First-principles data

| formula | space group | case | theory | calculated energy gap [eV] |
|---|---|---|---|---|
| orthorhombic GeSi2O6 | C222, no. 21 | pressurized to 6 GPa | PBE0 | 7.3 |